[PET-OMat-S (machine-learned potential)] Zn3CdSSe2Te (space group P1): transverse speed of sound in a polycrystal = 2.127 km/s, elastic Debye temperature = 240.2 K
[r²SCAN] ZnLuGaSe2STe (space group P1): transverse speed of sound in a polycrystal = 1.558 km/s, elastic Debye temperature = 172.5 K
[PBEsol] triclinic ordered Li2SnSe1.5S0.5Te (space group P1): transverse speed of sound in a polycrystal = 1.565 km/s, elastic Debye temperature = 175.1 K
[PET-OMAD-S (machine-learned potential)] monoclinic TaNb5C3 (space group Cm): transverse speed of sound in a polycrystal = 3.405 km/s, elastic Debye temperature = 472.6 K
[SevenNet-l3i5 (machine-learned potential)] rhombohedral RbSrCaO6I (space group R3): transverse speed of sound in a polycrystal = 2.626 km/s, elastic Debye temperature = 340.1 K
[PET-MAD-S 1.6 (machine-learned potential)] cubic ordered ZnTe0.75Se0.25 (space group P-43m): transverse speed of sound in a polycrystal = 2.118 km/s, elastic Debye temperature = 234.3 K
[PBEsol] Ga4AlP2As3 (space group R3m): transverse speed of sound in a polycrystal = 3.173 km/s, elastic Debye temperature = 376.2 K
[PBEsol] tetragonal Fr2NaGaCl5F (space group I4mm): transverse speed of sound in a polycrystal = 1.592 km/s, elastic Debye temperature = 177.9 K
[SevenNet-0 (machine-learned potential)] Nb3W3Mo3Mn2Fe (space group Imm2): transverse speed of sound in a polycrystal = 1.831 km/s, elastic Debye temperature = 249.0 K
[PBEsol] BeZn3SeTe3 (space group Amm2): transverse speed of sound in a polycrystal = 2.266 km/s, elastic Debye temperature = 257.3 K
[SevenNet-0 (machine-learned potential)] triclinic MgGaAlSeSTe2 (space group P1): transverse speed of sound in a polycrystal = 1.798 km/s, elastic Debye temperature = 195.6 K
[PET-OMat-S (machine-learned potential)] tetragonal ordered Sc3Hf0.5Zr0.5Cu2 (space group I4/mmm): transverse speed of sound in a polycrystal = 2.565 km/s, elastic Debye temperature = 318.3 K